Simulation summary

An O atom (of a hydroxyl; neighbours In at 2.13 Å (which has 4 O), In at 2.25 Å (6 O), In at 2.40 Å (6 O); H at 0.978 Å; 0.98 Å from the defect) at an O vacancy holding two H (charge +2; as one H on metal and a hydroxyl; the missing O was bonded to 2 In and 2 Zn; nearest metals In at 1.9 Å, In at 2.1 Å, Zn at 2.4 Å, Zn at 3.1 Å and Ga at 3.6 Å) in InGaZnO4 in a low-density amorphous state at 5.53 g/cm³ was studied in r2SCAN (remark: such values missed their lab check; a learned potential made the glass), where its ¹⁷O QCC (C_Q) equals -5.95 MHz and its quadrupolar asymmetry equals 0.40.